{"compound": "H loss from cyclo[CH(O)CHCHCHCHCH]* to the surface, giving cyclo[CCHCH(O)CHCHCH]* + H*, on W(110)", "method": "optB88-vdW//rev-vdW-DF2", "remark": "the same calculation in rev-vdW-DF2 missed its lab check", "reaction barrier measured from the adsorbed reactant [eV]": 0.70}
{"compound": "trivalent silicon defect (neighbors: 2 Ge + 1 O) near the interface of Si-lattice-matched strained Si₀.₇₅Ge₀.₂₅(001) with a HfO₂-on-SiO₂ dielectric", "system": "0.4 Å into the Si0.75Ge0.25 from interface 4, the lower (001) face of Si0.75Ge0.25 against SiO2, total charge 0, reaction: Si-H + H2S → Si-SH + H2", "method": "r2SCAN", "remark": "one path at one site in one model; the products have a lower arrangement; not checked against measurements", "final-state energy E_FS measured from the neutral passivated site and gas-phase H₂S at infinite separation [eV]": 0.00}